Simulation summary

| compound | space group | case | method | vacancy formation energy of the most electronegative element [eV] | vacancy-induced change in total magnetic moment [μ_B] |
|---|---|---|---|---|---|
| rhombohedral V₇(BO₃)₈ | R-3 | neutral O-site vacancy (v(O)) | r2SCAN+U | 4.08 | 2 |
| tetragonal BaAg₂SiS₄ | I-42m | neutral S-site vacancy (V(S)) | HSE06 | 2.59 | 0.00 |
| monoclinic Hf₃Ti₃N₅ (hafnium titanium nitride) | Cm | neutral N-site vacancy (V(N)) | r2SCAN | 3.59 | 0.00 |